Calculated properties

formula	symmetry	case	theory	result
Al2GaN3	Cm	[100] axis strained uniaxially by +1%	PBE	longest distance from Al to its first shell of neighbours 1.931 Å; mean transverse strain -0.235 %
AlCuLa4O8	C2/m	(010)-plane biaxial strain: +2.4%	PBEsol	longest distance from Al to its first shell of neighbours 1.836 Å; strain normal to the (010) plane -1.938 %
InAlNSb	Cm	-1% biaxial strain in the (010) plane	PBEsol	longest distance from Al to its first shell of neighbours 1.910 Å; strain normal to the (010) plane 0.703 %
Ga3AlN4	Cm	-3% biaxial strain in the (010) plane	PBE	longest distance from Al to its first shell of neighbours 1.906 Å; strain normal to the (010) plane 2.118 %
Al7Co	Pmmm	-	PBEsol	longest distance from Al to its first shell of neighbours 2.969 Å
YScAlInN4	Cm	+2.4% uniaxial strain along [001]	r2SCAN	longest distance from Al to its first shell of neighbours 2.146 Å; mean transverse strain -0.520 %
Al2NiCo	Pmm2	-	PBE	longest distance from Al to its first shell of neighbours 2.792 Å
In3Al3Sb3PAs2	Cm	at 0.5 GPa	PBEsol	longest distance from Al to its first shell of neighbours 2.680 Å; change in volume -0.901 %